First-principles data

| Compound | Symmetry | Case | Theory | Density of states within about 0.2 eV of the Fermi energy [states/eV per atom] | Spin polarisation of the electronic states near the Fermi level [%] | Largest local spin magnetic moment μ_spin [μB] |
|---|---|---|---|---|---|---|
| PdNi3 | P4/mmm | -3.6% uniaxial strain along [110], other dimensions held | AM05 | 1.758 | -77.32 | 0.685 |